Calculated properties

r2SCAN+U run on SrMnGa₂O₆ [P4₂/mmc] finished: heat of formation = -2.18 eV/atom
r2SCAN+rVV10 run on MgPNS2 [R-3] finished: heat of formation = -0.81 eV/atom
r2SCAN+U run on K₂Sr₆CrTi₄Os₃O₂₄ [R-3m] finished: heat of formation = -2.73 eV/atom
r2SCAN+rVV10 run on RuSiO₅ [P4/nmm] finished: heat of formation = -1.60 eV/atom
r²SCAN run on Mn₅NiSi₆ [P2₁] finished: heat of formation = -0.34 eV/atom
r²SCAN run on Ta3C2 [P4/nmm] finished: heat of formation = -0.57 eV/atom
r²SCAN run on FeHf₂ZrN₅ [Cm] finished: heat of formation = -1.45 eV/atom
r2SCAN+U run on Ag₂CuO₂ [Immm] finished: heat of formation = -0.39 eV/atom
r²SCAN run on MgHf₂TaN₅ [Cm], no spin finished: heat of formation = -1.57 eV/atom
r2SCAN+rVV10 run on Hf₂TeO₆ [P2₁/c] finished: heat of formation = -2.94 eV/atom
r²SCAN run on Y3GaO6 [P21/m] finished: heat of formation = -3.43 eV/atom
r2SCAN+rVV10 run on ScRhTe3 [P-31c], no spin finished: heat of formation = -0.86 eV/atom
r2SCANh run on Ag₂TeO₃ [P2₁/c] finished: heat of formation = -0.64 eV/atom
r2SCAN+U+rVV10 run on YCoTiI7 [C2/m] finished: heat of formation = -0.98 eV/atom
r2SCAN+rVV10 run on Ta₂VBi [Pm] finished: heat of formation = 0.02 eV/atom
r2SCAN+rVV10 run on LaYHfO₅ [P2₁2₁2₁], no spin finished: heat of formation = -3.86 eV/atom